First-principles data

* In [I4/mmm], +3% biaxial strain in the (100) plane, other dimensions held: PET-OMat-S (machine-learned potential) elastic strain energy 11.15 meV/atom, half-trace of the in-plane stress tensor (compression negative) 1.907 GPa